DFT results

formula; symmetry; system; functional; remark; result
m-HfO2; -; point defect Cu_Hf, ground-state configuration in each charge state; DFT (r2SCAN); "the supercell may bias an open shell's anisotropy; not checked against measurements"; "slope of the formation energy with tensile biaxial strain in the (001) plane (charge -2, Fermi level at the valence band top) -102 meV/%; slope of the formation energy with tensile strain under uniaxial stress along [100] (charge -2, Fermi level at the valence band top) -70 meV/%"
sapphire (Al2O3); -; point defect Ag_Al, ground-state configuration in each charge state; DFT (r2SCAN); "the supercell may bias an open shell's anisotropy; not checked against measurements"; "slope of the formation energy with tensile biaxial strain in the (001) plane (charge 0) -252 meV/%; slope of the formation energy with tensile strain under uniaxial stress along [100] (charge 0) -89 meV/%"
beta-Si3N4; -; point defect Cr_Si, ground-state configuration in each charge state; hybrid DFT (HSE06); "the supercell may bias an open shell's anisotropy; not checked against measurements"; "slope of the formation energy with tensile biaxial strain in the (001) plane (charge 0) -89 meV/%; slope of the formation energy with tensile strain under uniaxial stress along [100] (charge 0, minimum over orientations) -48 meV/%; slope of the formation energy with tensile strain under uniaxial stress along [100] (charge 0, maximum over orientations) -11 meV/%"
beta-Ga2O3; C2/m; C on O's site next to C on O's site, in its lowest form at each charge; DFT (r2SCAN); "the supercell may bias an open shell's anisotropy; not checked against measurements"; "slope of the formation energy with tensile biaxial strain in the (001) plane (charge -1, Fermi level at the valence band top) -249 meV/%; slope of the formation energy with tensile strain under uniaxial stress along [100] (charge -1, Fermi level at the valence band top) -100 meV/%"